W (space group Im-3m), Ar_i diffusion, at 1 bar Ar, assuming a dilute solution and no compound formation
functional: PBEsol + harmonic transition-state theory on rescaled r2SCAN geometries and vibrations
remark: not checked against measurements; the small cell strains the interstitial, raising its energy; the small cell strains the saddle, raising its energy
log10 of the permeability in atoms/(m s) (100 °C): -184.6
log10 of the permeability in atoms/(m s) (400 °C): -95.7
log10 of the permeability in atoms/(m s) (800 °C): -54.4

RhSi (space group Pnma), He_i diffusion, kick-out of Si by He, fastest direction [010], p(He) = 1 bar, dilute limit, no compound formation
functional: r2SCAN + harmonic transition-state theory
remark: not checked against measurements
log10 of the permeability in atoms/(m s) (100 °C): -48.1
log10 of the permeability in atoms/(m s) (400 °C): -19.5
log10 of the permeability in atoms/(m s) (800 °C): -6.2